DFT results

With r2SCAN+rVV10, we obtain for Pd on the Ni site (Pd<sub>Ni</sub>) in NiMg<sub>3</sub>O<sub>4</sub> (Pm-3m) (site fraction 1/8) a substitutional energy of 2.36 eV.

Calculations on a (010) slab of ZnCa<sub>5</sub>O<sub>6</sub> (C2/m) (thickness t = 14.9 Å) with DFT (PBEsol) yield an electron affinity (EA) of 1.33 eV.